Simulation summary

Calculations on substitutional S on the O site in corundum (Al2O3) (charge 0, C2 symmetry, atom: the defect's S, with 4 Al as neighbours) with RPBE at r2SCAN's lattice yield an Einstein wavenumber ν̃_E in the stiffest direction with the remaining atoms held fixed of 587 cm^-1.

Calculations on MgZnO2 (Pmc21) with In on 3.12% of the Mg sites (6.6×10²⁰ cm⁻³) (ordered alloy, periodic array of neutral dopants, at the undoped r2SCAN lattice, no spin-orbit coupling) with LAK on r2SCAN geometries (remark: not checked against measurements) yield a Fermi energy above the conduction band edge for jellium doping of the pure host to the same electron density of 0.741 eV.

With r2SCAN ΔSCF on r2SCAN+rVV10 geometries, we obtain for a C atom (in C6H6, which has no bond to the surface; bonded to H and 2 C; one of 6 alike) of reacted (benzene)(1,3-cyclohexadiene)ruthenium (split into C6H8Ru (on Mo and O) and C6H6 (with no bond to the surface)) on Mo(110)-(2×1) with 0.5 ML of O in threefold hollow sites (adsorption density 0.89 nm⁻²) (remark: not checked against measurements; other products may be lower; a charge-transfer final state, so the main line may lie higher) a core-level C 1s binding-energy shift (relative to C bonded to H, 2 C and Ru in gaseous Ru(C6H6)(chd), a mean over 6 such atoms, after adding the adsorbate-free surface's work function) of -1.00 eV and a final-state (screening) part of the C 1s shift (relative to C bonded to H, 2 C and Ru in gaseous Ru(C6H6)(chd), a mean over 6 such atoms, after adding the adsorbate-free surface's work function) of -1.58 eV.

With r2SCAN on HSE06 geometries, we obtain for substitutional Ru on the Ti site in rutile (TiO2) (charge +3, spin 1/2, about Cs symmetry, nucleus: O with 1 Ru at 1.84 Å and 2 Ti at 2.11 to 2.14 Å, 1.84 Å from the atom with the most spin, mean of 4 alike) (remark: in a test radical the isotropic part was over 25% off the all-electron value) a Fermi contact hyperfine coupling a_iso of ¹⁷O of -6.51 MHz and an anisotropic ¹⁷O hyperfine coupling constant b (A∥ = a + 2b) of -15.5 MHz.

With r2SCAN+rVV10, we obtain for ZrO2 (polar orthorhombic Pca2₁) doped with Nd on 6.25% of the cation sublattice and charge-balanced by vacancies on 1.56% of O sites ((111) film, biaxial strain ε = -2%, one quasi-random cation arrangement in a Zr30Nd2O63 cell) a mean atomic charge of Nd from Bader analysis of 2.21 e, a mean atomic charge of Zr from Bader analysis of 2.68 e and a mean atomic charge of O from Bader analysis of -1.35 e.

Calculations on the band of the wag of CH2 bonded to C and N (2 modes per cell) at the reacting site after the step O-H* + SiMe3(NC4H8) → O-SiMe2(NC4H8)* + CH4 on α-cristobalite SiO2(101) with a single-silanol density of 4.9 nm⁻² (1.6 nm² per periodic cell) with r2SCAN+rVV10 (remark: such values missed their lab check in r2SCAN+rVV10; the product may have lower forms) yield an intensity-weighted harmonic frequency ΣI_iω_i/ΣI_i of 1365 cm^-1.

Calculations on a Ga atom (bonded to 6 O; 2.85 Å from the defect) at interstitial H (charge +1; as a hydroxyl; nearest metals Zn at 2.5 Å, Ga at 2.6 Å, In at 2.6 Å, Ga at 2.8 Å and Ga at 2.8 Å) in amorphous indium gallium zinc oxide with an atomic ratio of In:Ga:Zn = 1:4:1 with r2SCAN (remark: such values missed their lab check; a learned potential made the glass; includes a lasting rearrangement of the glass) yield a ⁷¹Ga NMR quadrupolar coupling parameter C_Q of 16.4 MHz and a η_Q of 0.67.

With r2SCAN, we obtain for substitutional Au on the Zn site in zincblende ZnSe (N↑ − N↓ equivalent to 1 μB at q = 0 and 0 μB at q = -1) (remark: such values missed their lab check) a structural relaxation energy of the q = 0 state from the atomic positions of the q = -1 state of 0.15 eV, a Huang–Rhys S of the final charge state 0 after a vertical transition at the geometry of charge state -1 of 12, an effective vibrational quantum ħΩ at charge 0 along the generalized coordinate Q between charge states 0 and -1 of 10 meV, a structural relaxation energy of the q = -1 state from the atomic positions of the q = 0 state of 0.18 eV, a Huang–Rhys S of the final charge state -1 after a vertical transition at the geometry of charge state 0 of 13 and an effective vibrational quantum ħΩ at charge -1 along the generalized coordinate Q between charge states 0 and -1 of 11 meV.

With LDA, we obtain for wurtzite AlN co-doped with Be (16.7% of cation sites) and Ge (16.7% of cation sites) (σ = 0, Al32Be8Ge8N48 SQS (one configuration), homogeneous P reversal, wurtzite → h-BN-like → inverted wurtzite) (remark: the same calculation in r2SCAN+rVV10 missed its lab check; real films switch at far lower fields) an intrinsic coercive field from the maximum slope of the switching path, forward of 32.0 MV/cm and an intrinsic switching field from the maximum slope of the energy path, backward of 32.0 MV/cm.

With harmonic transition-state theory on r2SCAN+rVV10//rev-vdW-DF2, we obtain for CH3CH(CH3)O* → CH3C(CH3)O* + H* on Si/Ti-terminated Ti5Si3(0001) (remark: the same calculation in rev-vdW-DF2 missed its lab check on barriers; run without spin, with rev-vdW-DF2's change with spin added; the program warned about an electronic state; the barrier may be too low, as DFT didn't follow the whole path) a log10 of the rate constant of the forward reaction in s⁻¹ at 200 °C of 1.9, a log10 of the rate constant of the forward reaction in s⁻¹ at 300 °C of 3.8, a log10 of the rate constant of the forward reaction in s⁻¹ at 400 °C of 5.1 and a log₁₀(k_−1/s⁻¹), reverse step, per site with θ = 1 for each reacting adsorbate, T = 300 °C of -1.6.

Calculations on the aqueous cleavage of the Ge-O bond of Ge(OH)3-OSiH3 (a cluster model of SiGe's oxide) by HF (no further explicit waters, etchant at 1 mol/L, associative path) with r2SCAN-D4/SMD//B3LYP-D4 (remark: this method missed its lab check) yield a Gibbs free energy of the reactant complex relative to the separated reactants at 25 °C of 3.0 kJ/mol, a ΔG‡(TS1) vs. separated reactants (Ge–F formation + H transfer, 25 °C) of 58.5 kJ/mol, a ΔG(INT1, adduct) at 25 °C relative to separated reactants of -17.0 kJ/mol, a Gibbs free energy of the second transition state (H transfer) relative to the separated reactants at 25 °C of 54.9 kJ/mol, a Gibbs free energy of the second intermediate (adduct) relative to the separated reactants at 25 °C of 3.1 kJ/mol and a ΔG(TS3, Ge–O cleavage) vs. separated reactants at 25 °C of 4.2 kJ/mol.

With r2SCAN with a full core hole, we obtain for an O atom (neighbours Zn at 1.83 Å (which has 3 O), Zn at 1.96 Å (4 O), Zn at 2.02 Å (4 O), In at 2.40 Å (6 O); 2.82 Å from the defect) at an O vacancy (charge +2; the missing O was bonded to 1 Ga and 3 Zn; nearest metals Zn at 2.2 Å, Ga at 2.2 Å, Zn at 2.2 Å, Zn at 2.6 Å and Ga at 3.2 Å) in amorphous indium gallium zinc oxide with an atomic ratio of In:Ga:Zn = 2:1:3 (smeared by 1 eV, energy axis anchored to the peak position measured for ZnO) (remark: such values missed their lab check; a learned potential made the glass; includes a lasting rearrangement of the glass) a location of the 5th of 5 maxima in the O K-edge absorption cross-section of 546.1 eV.